[transition-state theory on ωB97M(2)//PBE0-D3(BJ)] gas-phase reaction SeCl2 + NH3 → SeCl(NH2) + HCl (remark: not checked against measurements; the barrier from the reactants' complex may be much higher): base-10 logarithm of the per-molecule reaction rate in s⁻¹ at 200 °C and p(co-reactant) = 100 Pa = 0.8, base-10 logarithm of the per-molecule reaction rate in s⁻¹ at 300 °C and p(co-reactant) = 100 Pa = 1.0, base-10 logarithm of the per-molecule reaction rate in s⁻¹ at 400 °C and p(co-reactant) = 100 Pa = 1.3
[rev-vdW-DF2] Si (001) (2×1 phase, H-capped elsewhere), band of the rock of SiH2 bonded to Cl and Si (mixed with the motion of the slab's own bonds; one mode per cell) at the reacting site after the step SiH2Cl2(g) → SiH2Cl* + Cl* (at the two atoms of one dimer (bare Si and bare Si)), computational cell 2.4 nm² in area (remark: not checked against measurements; the product may have lower forms): infrared intensity per cell for polarization perpendicular to the surface = 0.7 km/mol
[r²SCAN-D4/SMD//B3LYP-D4 with no outer waters] [Sr(H2O)9]²⁺ + C4H4O6²⁻ = [Sr(C4H4O6)(H2O)7] + 2 H2O (aqueous), ligand, in any protonation state: L-tartrate (remark: the same calculation in ωB97M-V/SMD missed its lab check; the method's mean absolute error on like measurements is 8.8 log units): log₁₀ K_bind (25 °C) = 3.6
[ωB97M-V//ωB97X-D3(BJ)] the gas-phase dissociation RhH2Cl → RhH2 + Cl (remark: not checked against measurements; a species has a lower, rearranged form): ΔE_diss(0 K) = 3.09 eV
[r2SCAN meta-GGA] C-type Y2O3, carbon hopping between interstitial positions, path: the lowest for long-range travel, charge +4 (remark: a rival form or path lies close; not checked against measurements): ΔP_min, lowest principal value of the transition-state elastic dipole tensor less the orientational average of the ground-state one (P > 0 for expansion) = -10.4 eV, intermediate principal value of the saddle-point elastic dipole tensor relative to the orientation-averaged ground state (positive = expansive) = 0.2 eV, highest principal value of the activation elastic dipole tensor (saddle point minus orientation-averaged ground state, positive for expansion) = 1.4 eV
[ωB97X-D3(BJ)] transition state of the gas-phase abstraction Cu(dmap)2 + H → Cu(CH3N(CH3)CHCH(CH3)O)(dmap) + H2, singlet path; dmap: 1-dimethylamino-2-propoxide: absolute value of the imaginary frequency = 567 cm⁻¹, bond length d_Cu–H of the additional bond between the two reacting species = 1.74 angstrom, Cu-H MBO (additional reactant–reactant bond) = 0.33, overall charge on the first reactant's atoms by Hirshfeld (stockholder) partitioning = 0.02 e
[rev-vdW-DF2] adsorbed TaNI species on the N-terminated (10-11) facet of ε-phase TaN (remark: this method missed its lab check): ΔE_f [Ta(s), HI(g), NH3(g), H2(g) reference] = -3.00 eV
[harmonic transition-state theory on optB88-vdW//rev-vdW-DF2] CHC(ads) → C2(ads) + H(ads) on CoAl(110) with mixed Al/Co termination (remark: the same calculation in rev-vdW-DF2 missed its lab check on barriers; the program warned about an electronic state): log10 of the backward rate constant in site⁻¹ s⁻¹ at 300 °C and unit coverages = 3.8
[r²SCAN with half a core hole] amorphous In-Ga-Zn oxide (In:Ga:Zn = 1:1:4), O atom (neighbours Zn at 1.92 Å (which has 4 O), Ga at 1.96 Å (5 O), Zn at 1.96 Å (5 O), Zn at 2.24 Å (5 O)), defect-free, quenched sample 1, 1 eV broadening, energy scale calibrated to ZnO's measured peak (remark: such values missed their lab check; a learned potential made the glass): O K-edge absorption onset at a cross section of 0.25 Mb = 531.87 eV, normalized first moment of the O K-edge XAS spectrum over 528–548 eV = 539.34 eV, O K-edge XANES peak energy (peak 1 of 3) = 533.8 eV, position of the 2nd of 3 oxygen K-edge absorption peaks = 542.8 eV, O K-edge absorption peak energy (3rd of 3 peaks) = 546.9 eV
[scalar-relativistic r²SCAN] Mo–Te pair (neutral atoms, isolated), lowest-energy state found, μ > 0 for Te(δ+) polarity: μ at 0.8 Å separation = 2.19 D, μ at 0.9 Å separation = 2.61 D, μ at 1 Å separation = 1.48 D, μ at 1.1 Å separation = 1.28 D, μ at 1.2 Å separation = 1.63 D, μ at 1.3 Å separation = 1.04 D
[RPBE] Pd on V(100) in pseudomorphic registry (remark: the same calculation in r2SCAN+rVV10 missed its lab check on wetting; the slab's magnetism may be an artefact; this method wrongly makes the bulk metal magnetic): differential formation energy per atom of monolayer 1, unstrained bulk metal reference (wetting if negative) = -1.21 eV, per-atom energy of added monolayer 2 with the unstrained bulk metal as zero = 0.02 eV, per-atom energy of added monolayer 3 with the unstrained bulk metal as zero = 0.11 eV, excess surface energy of the monolayer-covered substrate over the bare substrate, bulk-metal reference = -2.12 J m⁻²
[HSE06 on r²SCAN geometries] amorphous oxide of In and Ga in the atomic ratio 1:1, O atom (bonded to 2 In and 1 Ga; 1.73 Å from the defect) at interstitial H (charge +1; as a hydroxyl; nearest metals In at 2.7 Å, Ga at 2.7 Å, In at 2.7 Å, Ga at 2.8 Å and In at 2.9 Å) (remark: such values missed their lab check; a learned potential made the glass; includes a lasting rearrangement of the glass): ¹⁷O quadrupole coupling C_Q (eQV_zz/h) = 4.69 MHz
[r2SCAN meta-GGA] amorphous oxide with a metal composition of In:Ga:Zn = 1:3:6, O atom (bonded to 2 In and 2 Zn; 2.84 Å from the defect) at interstitial H (charge -1; as H on metal; nearest metals Zn at 1.7 Å, Zn at 1.7 Å, Zn at 2.9 Å, Ga at 3.0 Å and Zn at 3.3 Å) (remark: such values missed their lab check; a learned potential made the glass; usually not the lowest form at this charge; includes a lasting rearrangement of the glass): ¹⁷O quadrupole coupling C_Q (eQV_zz/h) = 2.54 MHz, asymmetry parameter η of the electric field gradient tensor = 0.53
[r²SCAN+rVV10] clean Mo(110), reaction MoOCl4 → MoOCl3* + Cl* at a full inhibitor layer of butanethiol (bound by BuSH → C4H9S* + ½ H2; 5.9 per nm²), less one molecule per cell,, 1.54 nm² of surface per supercell (remark: an unconfirmed saddle; the inhibitors move aside, over an unknown barrier): shorter reacting Mo–Cl bond distance at the saddle point = 2.44 angstrom, longer active Mo-Cl distance in the transition state = 2.85 angstrom, reacting molybdenum–molybdenum internuclear distance in the activated complex = 2.84 angstrom
[r²SCAN+rVV10] antipolar o-ZrO2 (Pbca) with 6.25% Gd cation substitution compensated by 1.56% vacancies on the O sublattice, polar-phase (111) in-plane lattice, ε_∥ = +1%, this phase in its lowest-energy epitaxial orientation, single quasirandom Zr30Gd2O63 supercell (remark: not checked against measurements): total energy difference with respect to the Pca2_1 ferroelectric film = -7.4 meV per formula unit
[r²SCAN+rVV10] wurtzite-type AlN with scandium substituted on 27.1% of the cation sites, (0001) film, -1% biaxial strain, Al35Sc13N48 SQS cell, homogeneous polarization switching via the h-BN-like structure (remark: this method missed its lab check; real films switch at far lower fields): E_c,int from the path's maximum slope, forward direction = 30.8 MV/cm, intrinsic E_c from the steepest slope of the path (backward) = 30.4 MV/cm